First-principles data

| Crystal | Symmetry | Functional | Calculated minimum direct band gap [eV] |
|---|---|---|---|
| ordered Ba0.5Sr0.5O | P4/mmm | DFT-r2SCAN | 2.46 |
| F1 O2 Se1 Tl1 | P21/m | DFT-HSE06 | 3.73 |